Simulation summary

PBE predicts that the point defect Va_Mo^0 (site 1 of 4) in ordered W0.375Mo0.625 [Pmmm, no. 47] (32-atom supercell) has a density of states within about 0.4 eV of the Fermi level of 0.606 states/eV per atom. PBEsol gives the point defect Al_Si in c-elemental silicon (on 1 of 32 sublattice sites) a substitution energy of 0.88 eV. MACE-MPA-0 (machine-learned potential) predicts that the point defect Va_W^0 in a sheet of tungsten(IV) selenide (WSe2) (tungsten-rich, 36 atoms/cell) has a formation energy of 2.77 eV. LDA gives Al3Cu2 (0001) [P-3m1, no. 164] (10.0-Å-thick slab) a work function of 4.40 eV. PBE gives SnHfO4 [I4_1/amd, no. 141] (remark: doubtful: the cell is unstable against strain in DFT) an elastic constant C11 of 277.4 GPa, an elastic constant C12 of 98.83 GPa, an elastic constant C13 of 120.1 GPa, an elastic constant C33 of 372.3 GPa and an elastic constant C44 of 54.45 GPa. SevenNet-l3i5 (machine-learned potential) gives ordered Ba0.5Sr0.5NbO3 [Fm-3m, no. 225] a bulk modulus of 169 GPa. LDA predicts that γ-CuTi (110) (6.6-Å-thick slab) (remark: doubtful: it includes the strain energy of another functional's geometry) has a surface energy of 2.16 J/m2. optB88-vdW predicts that Ga4In2N3As3 [Cm, no. 8] has a formation energy of -0.11 eV/atom.